First-principles data

AlY3S6 (Cmc21); r2SCAN meta-GGA; magnetic moment 0.0 μ_B/atom